{"compound": "MgFeTi4O10", "space_group": "Amm2, no. 38", "method": "r²SCAN+U", "rms displacement along one axis at 298 K (Mg) [Å]": 0.073, "rms displacement along one axis at 298 K (Fe) [Å]": 0.076, "rms displacement along one axis at 298 K (Ti) [Å]": 0.065, "rms displacement along one axis at 298 K (O) [Å]": 0.080}
{"compound": "oldhamite (calcium sulfide)", "method": "r2SCAN", "rms displacement along one axis at 298 K (Ca) [Å]": 0.089, "rms displacement along one axis at 298 K (S) [Å]": 0.086}
{"compound": "Ba4Mn3TiO12", "space_group": "R-3m, no. 166", "method": "r²SCAN+U", "rms displacement along one axis at 298 K (Ba) [Å]": 0.076, "rms displacement along one axis at 298 K (Mn) [Å]": 0.056, "rms displacement along one axis at 298 K (Ti) [Å]": 0.066, "rms displacement along one axis at 298 K (O) [Å]": 0.077}
{"compound": "Mg3BiN", "space_group": "Pm-3m", "method": "r2SCAN", "rms displacement along one axis at 298 K (Mg) [Å]": 0.093, "rms displacement along one axis at 298 K (Bi) [Å]": 0.076, "rms displacement along one axis at 298 K (N) [Å]": 0.078}